Ga2MgSe2S2 [C2, no. 5] was studied in r2SCAN, where its modulus of rigidity (Hill average) equals 22.70 GPa, its isotropic Young's modulus in the Voigt–Reuss–Hill (VRH) scheme equals 58.25 GPa, its Poisson's ratio (Hill) equals 0.283, its vL (polycrystal) equals 4.397 km s⁻¹ and its S-wave velocity of the polycrystalline material equals 2.418 km s⁻¹.
Within SevenNet-0 (machine-learned potential), PbCu2SeTe2 [Cmc21, no. 36] is found to have a modulus of rigidity (Hill average) of 3.21 GPa, an isotropic Young's modulus in the Voigt–Reuss–Hill (VRH) scheme of 9.39 GPa, a Poisson's ratio (Hill) of 0.461, a vL (polycrystal) of 2.650 km s⁻¹, a S-wave velocity of the polycrystalline material of 0.710 km s⁻¹ and a θD from elastic constants of 78.48 K.
Within SevenNet-l3i5 (machine-learned potential), WCo4Al3 [I4/mmm] is found to have a modulus of rigidity (Hill average) of 37.22 GPa, an isotropic Young's modulus in the Voigt–Reuss–Hill (VRH) scheme of 105.2 GPa, a c11 of 295.3 GPa, a c12 of 123.2 GPa, a c13 of 196.0 GPa and a c33 of 201.3 GPa.
Within MACE-MPA-0 (machine-learned potential), CoRhSr2N [P4/mmm, no. 123] is found to have a modulus of rigidity (Hill average) of 26.42 GPa, an isotropic Young's modulus in the Voigt–Reuss–Hill (VRH) scheme of 68.52 GPa, a c11 of 93.86 GPa, a c12 of 6.20 GPa, a c13 of 38.24 GPa and a c33 of 214.6 GPa.
Pt4YBa [F-43m, no. 216] was studied in MACE-MPA-0 (machine-learned potential), where its modulus of rigidity (Hill average) equals 36.76 GPa, its isotropic Young's modulus in the Voigt–Reuss–Hill (VRH) scheme equals 100.2 GPa, its c11 equals 162.2 GPa, its c12 equals 101.6 GPa, its c44 equals 41.85 GPa and its Poisson's ratio (Hill) equals 0.363.
Within SevenNet-l3i5 (machine-learned potential), SnIn3Ni12 [P4/mmm, no. 123] is found to have a modulus of rigidity (Hill average) of 55.20 GPa, an isotropic Young's modulus in the Voigt–Reuss–Hill (VRH) scheme of 148.2 GPa, a c11 of 204.3 GPa, a c12 of 132.5 GPa, a c13 of 133.5 GPa and a c33 of 204.6 GPa.
Within SevenNet-l3i5 (machine-learned potential), SbNO [I212121, no. 24] is found to have a modulus of rigidity (Hill average) of 11.31 GPa, an isotropic Young's modulus in the Voigt–Reuss–Hill (VRH) scheme of 29.04 GPa, a Poisson's ratio (Hill) of 0.284, a vL (polycrystal) of 3.023 km s⁻¹, a S-wave velocity of the polycrystalline material of 1.659 km s⁻¹ and a θD from elastic constants of 201.4 K.
Within SevenNet-0 (machine-learned potential), Zn2GePbP4 [I-4, no. 82] is found to have a modulus of rigidity (Hill average) of 17.35 GPa, an isotropic Young's modulus in the Voigt–Reuss–Hill (VRH) scheme of 47.14 GPa, a c11 of 71.13 GPa, a c12 of 46.68 GPa, a c13 of 47.77 GPa and a c33 of 73.23 GPa.
Nb2TaN3 [R32, no. 155] was studied in PBEsol, where its modulus of rigidity (Hill average) equals 237.3 GPa, its isotropic Young's modulus in the Voigt–Reuss–Hill (VRH) scheme equals 579.5 GPa, its c11 equals 625.5 GPa, its c12 equals 219.4 GPa, its c13 equals 151.9 GPa and its c33 equals 825.5 GPa.
ZnAu5Na [I-4m2, no. 119] was studied in MACE-MPA-0 (machine-learned potential), where its modulus of rigidity (Hill average) equals 20.70 GPa, its isotropic Young's modulus in the Voigt–Reuss–Hill (VRH) scheme equals 57.57 GPa, its c11 equals 105.0 GPa, its c12 equals 80.77 GPa, its c13 equals 66.57 GPa and its c33 equals 156.0 GPa.
CaP2GeO6 [R-3, no. 148] was studied in PBEsol (remark: doubtful: the cell's symmetry or starting geometry may have kept it from a lower structure), where its modulus of rigidity (Hill average) equals 24.58 GPa, its isotropic Young's modulus in the Voigt–Reuss–Hill (VRH) scheme equals 65.78 GPa, its c11 equals 134.1 GPa, its c12 equals 71.21 GPa, its c13 equals 58.33 GPa and its c33 equals 57.73 GPa.
Within PET-MAD-S 1.6 (machine-learned potential), MoBaSe4 [I41/a, no. 88] is found to have a modulus of rigidity (Hill average) of 7.01 GPa, an isotropic Young's modulus in the Voigt–Reuss–Hill (VRH) scheme of 19.43 GPa, a c11 of 42.88 GPa, a c12 of 22.11 GPa, a c13 of 21.69 GPa and a c33 of 37.95 GPa.
NpNa4O5 [I4/m, no. 87] was studied in PBEsol, where its modulus of rigidity (Hill average) equals 34.19 GPa, its isotropic Young's modulus in the Voigt–Reuss–Hill (VRH) scheme equals 83.60 GPa, its c11 equals 59.28 GPa, its c12 equals 27.75 GPa, its c13 equals 41.13 GPa and its c33 equals 174.5 GPa.
Na2MgSiSe4 [I-42m, no. 121] was studied in PET-OMat-S (machine-learned potential), where its modulus of rigidity (Hill average) equals 6.78 GPa, its isotropic Young's modulus in the Voigt–Reuss–Hill (VRH) scheme equals 18.97 GPa, its c11 equals 39.33 GPa, its c12 equals 30.32 GPa, its c13 equals 21.85 GPa and its c33 equals 52.69 GPa.
FeAu [P4/mmm] was studied in EAM (force field), where its modulus of rigidity (Hill average) equals 46.35 GPa, its isotropic Young's modulus in the Voigt–Reuss–Hill (VRH) scheme equals 126.7 GPa, its c11 equals 245.4 GPa, its c12 equals 107.8 GPa, its c13 equals 138.7 GPa and its c33 equals 174.1 GPa.
Within SevenNet-0 (machine-learned potential), NbHf4C3N2 [R-3m, no. 166] is found to have a modulus of rigidity (Hill average) of 121.9 GPa, an isotropic Young's modulus in the Voigt–Reuss–Hill (VRH) scheme of 318.5 GPa, a c11 of 428.0 GPa, a c12 of 187.0 GPa, a c13 of 202.4 GPa and a c33 of 420.7 GPa.
Ga4C3 [R-3m, no. 166] was studied in SevenNet-0 (machine-learned potential), where its modulus of rigidity (Hill average) equals 68.32 GPa, its isotropic Young's modulus in the Voigt–Reuss–Hill (VRH) scheme equals 179.2 GPa, its c11 equals 259.2 GPa, its c12 equals 127.7 GPa, its c13 equals 93.65 GPa and its c33 equals 275.3 GPa.
Within MACE-MPA-0 (machine-learned potential), ordered Sn0.5Ge0.5S2 [P-42c, no. 112] (at the lattice parameters of SnGeSe4) is found to have a modulus of rigidity (Hill average) of 8.03 GPa, an isotropic Young's modulus in the Voigt–Reuss–Hill (VRH) scheme of 19.12 GPa, a c11 of 21.56 GPa, a c12 of -0.85 GPa, a c13 of 7.72 GPa and a c33 of 23.27 GPa.
Within SevenNet-0 (machine-learned potential), Au8Li3 [C2/m, no. 12] is found to have a modulus of rigidity (Hill average) of 15.25 GPa, an isotropic Young's modulus in the Voigt–Reuss–Hill (VRH) scheme of 43.42 GPa, a Poisson's ratio (Hill) of 0.424, a vL (polycrystal) of 2.854 km s⁻¹, a S-wave velocity of the polycrystalline material of 1.037 km s⁻¹ and a θD from elastic constants of 136.4 K.
In2Sc3N5 [R3m] was studied in MACE-MPA-0 (machine-learned potential), where its modulus of rigidity (Hill average) equals 41.23 GPa, its isotropic Young's modulus in the Voigt–Reuss–Hill (VRH) scheme equals 111.1 GPa, its c11 equals 195.4 GPa, its c12 equals 98.51 GPa, its c13 equals 81.46 GPa and its c33 equals 182.8 GPa.
AlNbN [P4/nmm, no. 129] was studied in MACE-MPA-0 (machine-learned potential) (remark: doubtful: the cell is unstable against strain in DFT), where its modulus of rigidity (Hill average) equals 64.43 GPa, its isotropic Young's modulus in the Voigt–Reuss–Hill (VRH) scheme equals 175.2 GPa, its c11 equals 332.7 GPa, its c12 equals 266.8 GPa, its c13 equals 154.8 GPa and its c33 equals 204.3 GPa.
Within PET-OMat-S (machine-learned potential), Pb3P4 [P-43m] is found to have a modulus of rigidity (Hill average) of 19.41 GPa, an isotropic Young's modulus in the Voigt–Reuss–Hill (VRH) scheme of 48.08 GPa, a c11 of 54.35 GPa, a c12 of 18.81 GPa, a c44 of 20.59 GPa and a Poisson's ratio (Hill) of 0.239.
Within PET-MAD-S 1.6 (machine-learned potential), Zr3CdO [Cmcm, no. 63] (at the lattice parameters of MgZr3O) is found to have a modulus of rigidity (Hill average) of 53.80 GPa, an isotropic Young's modulus in the Voigt–Reuss–Hill (VRH) scheme of 139.7 GPa, a Poisson's ratio (Hill) of 0.298, a vL (polycrystal) of 5.092 km s⁻¹, a S-wave velocity of the polycrystalline material of 2.729 km s⁻¹ and a θD from elastic constants of 343.2 K.
LaSrZn2Sn2 [P-3m1] was studied in PET-OMat-S (machine-learned potential), where its modulus of rigidity (Hill average) equals 30.35 GPa, its isotropic Young's modulus in the Voigt–Reuss–Hill (VRH) scheme equals 73.83 GPa, its c11 equals 104.7 GPa, its c12 equals 21.04 GPa, its c13 equals 26.63 GPa and its c33 equals 51.33 GPa.